First-principles data

Task: estimate the an independent-particle absorption spectrum (r2SCAN, shifted to HSE06's gap) result for ZrGe2O6 (space group P-31m).
Answer: computed energy of the absorption threshold above the fundamental gap 0.17 eV, birefringence at 589 nm 0.003 and refractive index at 589 nm 2.01

Task: estimate the an index that was given by hand result for langbeinite-type Cs₂Mg₂W₃O₁₂ (gap: HSE06, wavelength: 450, height: 90) (remark: with an index that was given by hand).
Answer: smallest distance between the centers of two waveguides for 450 nm light 1190 nm and maximum principal index of refraction at λ = 450 nm 1.80

Task: estimate the r2SCAN with independent particles and HSE06's gap result for BaAg₆O₄ (space group Pnna).
Answer: polarization anisotropy of the absorption onset 0.12 eV and independent-particle electronic dielectric constant 5.74

Task: estimate the DFT-r2SCAN result for W₇Al (space group Im3̄m).
Answer: ΔHf 0.09 eV per atom

Task: estimate the r2SCAN+rVV10 result for Hf3O3N2 (space group Cmcm).
Answer: shear modulus 83 GPa and tensile modulus 218 GPa

Task: estimate the DFT-PBEsol result for tetragonal perovskite PbTiO₃(102).
Answer: surface energy per unit area 0.82 J m⁻²

Q: What does DFT-r2SCAN give for Fe₇Ga(100) (space group I4/mmm)?
A: The surface energy per unit area is 2.33 J m⁻².

Q: What does DFT-r2SCAN give for SrLaMnSbO₆(113̄) (space group Pc)?
A: The surface energy per unit area is 1.23 J m⁻².

Q: What does DFT-r2SCAN give for SrGeTeO₆ (space group P312)?
A: The computed Kane energy parameter of the lowest vertical band-to-band transition is 0.07 eV.

Task: estimate the DFT-r2SCAN result for InGaAl₂O₆ (space group C2/c).
Answer: D_calc 4.79 g/cm^3, decomposition energy (negative if stable) 104 meV atom⁻¹ and cohesive energy Ec 5.48 eV per atom

Q: What does DD-r2SCANH with spin-orbit coupling give for Mg3MoO6 (space group R-3)?
A: The bandgap difference (lowest direct − fundamental, DD-r2SCANH) is 0.12 eV.

Task: estimate the Boltzmann equation in r2SCAN+rVV10 result for SiAsS (space group P1̄).
Answer: off-diagonal share of the lattice thermal conductivity at 300 K from r2SCAN Boltzmann transport 0.62 %, ratio of maximum to minimum directional lattice thermal conductivity at 300 K from the Boltzmann transport equation with the r2SCAN functional 13.61, lattice contribution to the thermal conductivity along the least conducting axis at 300 K, calculated by solving the BTE with the r²SCAN functional 1.43 W m⁻¹ K⁻¹, average phonon broadening relative to mode frequency at 300 K from the BTE with the r2SCAN functional 0.88 % and isotropically averaged lattice contribution to the thermal conductivity at 300 K (vdW-corrected r2SCAN) 9.38 W m⁻¹ K⁻¹

Q: What does Boltzmann equation in r2SCAN give for TlNbO₄ (space group P2/c)?
A: The off-diagonal share of the lattice thermal conductivity at 300 K from r2SCAN Boltzmann transport is 7.49 %, the ratio of maximum to minimum directional lattice thermal conductivity at 300 K from the Boltzmann transport equation with the r2SCAN functional is 2.06, the lattice contribution to the thermal conductivity along the least conducting axis at 300 K, calculated by solving the BTE with the r²SCAN functional is 3.35 W m⁻¹ K⁻¹, the average phonon broadening relative to mode frequency at 300 K from the BTE with the r2SCAN functional is 2.40 % and the avg. lattice thermal conductivity (LTC) at 300 K with the r2SCAN meta-GGA is 5.21 W m⁻¹ K⁻¹.

Task: estimate the DFT-r2SCAN result for Mg₃Zr₃N (space group Fd3̄m).
Answer: D_calc 4.58 g/cm^3, decomposition energy (negative if stable) 93 meV atom⁻¹, cohesive energy Ec 4.36 eV per atom and electronic density of states at the Fermi level N(EF) 0.68 per eV per atom

Q: What does r2SCAN, of the electrons alone, at long wavelengths give for Sr3Al3Ge2SbO14 (space group P321)?
A: The linear birefringence is 0.011 and the refractive index is 1.748.

Q: What does DFT-HSE06 give for LiYMgMoO₆ (space group P2₁)?
A: The computed Eg^dir is 4.16 eV.

Q: What does DFT-r2SCAN give for the (061) surface of La2Ni2Ag (space group Cmmm) (no spin)?
A: The vacuum work function is 2.79 eV.

Q: What does DFT-HSE06 give for SrSn₃S₄ (space group Pm)?
A: The ΔHf is -0.88 eV per atom.

Q: What does the Boltzmann equation for a metal (r2SCAN, scaled by Ziman's formula, with PBEsol's spin-orbit correction) give for ThZr₄ (space group I4/m)?
A: The r2SCAN Ziman electron-phonon resistivity at 77 K, SOC-corrected where applicable is 17.20 μΩ cm.

Task: estimate the r2SCAN+rVV10 result for HfSe₃ (space group P2₁/m).
Answer: bulk elastic modulus 39 GPa

Q: What does DFT-HSE06 give for CsTlHg₂S₄ (space group I222)?
A: The volume per atom is 32.8 Å^3/atom.

Q: What does DFT-r2SCAN give for V3Te (space group Pm-3n)?
A: The ΔHf is -0.15 eV per atom.

Q: What does DFT-HSE06 give for CsNO₃ (space group Pmmn)?
A: The computed band gap Eg is 5.14 eV.

Q: What does DFT-r2SCAN give for ZrRhCu (space group Cmcm)?
A: The bulk elastic modulus is 168 GPa.